{"compound": "monoclinic BaSb2Bi", "space_group": "#12", "method": "PET-OMat-S (machine-learned potential)", "Debye temperature from elastic constants [K]": 133.1}
{"compound": "tetragonal silver cadmium gallium sulfide AgCd2GaS4", "space_group": "#121", "method": "DFT-PBEsol", "Debye temperature from elastic constants [K]": 237.2}
{"compound": "SrNbSbO6", "space_group": "P312", "method": "DFT-PBEsol", "Debye temperature from elastic constants [K]": 390.5}
{"compound": "orthorhombic tantalum niobium hafnium nitride Ta2NbHfN4", "space_group": "#25", "method": "DFT-PBEsol", "Debye temperature from elastic constants [K]": 600.7}
{"compound": "CuAu-ordered CuGaS2", "method": "DFT-PBEsol", "Debye temperature from elastic constants [K]": 365.0, "observed": "CuGaS2 (I-42d): Debye temperature = 356 K (single crystal)"}
{"compound": "hexagonal Au-Ag compound AuAg", "space_group": "#187", "method": "DFT (r2SCAN)", "Debye temperature from elastic constants [K]": 181.6}
{"compound": "monoclinic BaSb2O6", "space_group": "#12", "method": "DFT-PBEsol", "Debye temperature from elastic constants [K]": 354.4}
{"compound": "trigonal potassium lithium magnesium telluride KLiMgTe2", "space_group": "#156", "method": "LDA+U", "Debye temperature from elastic constants [K]": 217.2}
{"compound": "Zr2CAs", "space_group": "R3m", "method": "DFT-PBEsol", "Debye temperature from elastic constants [K]": 403.2}
{"compound": "orthorhombic ordered Ge0.2Si0.8C", "space_group": "#44", "method": "PET-OMat-S (machine-learned potential)", "Debye temperature from elastic constants [K]": 1003}
{"compound": "trigonal strontium calcium telluride Sr2CaTe3", "space_group": "#164", "method": "DFT (LDA)", "Debye temperature from elastic constants [K]": 228.3}
{"compound": "orthorhombic indium gallium aluminum antimonide InGaAl2Sb4", "space_group": "#38", "method": "DFT-PBEsol", "Debye temperature from elastic constants [K]": 246.2}
{"compound": "tetragonal zirconium cobalt bismuth antimonide Zr2Co2BiSb", "space_group": "#115", "system": "superlattice with 1/1 periodicity", "method": "vdW-DF2", "Debye temperature from elastic constants [K]": 309.0}
{"compound": "rhombohedral scandium tin antimonide Sc2SnSb", "space_group": "#166", "method": "DFT (LDA)", "Debye temperature from elastic constants [K]": 245.0}
{"compound": "rhombohedral Sb2ScAlO6", "space_group": "#160", "method": "DFT-PBEsol", "Debye temperature from elastic constants [K]": 396.6}
{"compound": "monoclinic Ga5NPAs3", "space_group": "#8", "method": "GFN1-xTB (tight binding)", "Debye temperature from elastic constants [K]": 319.8}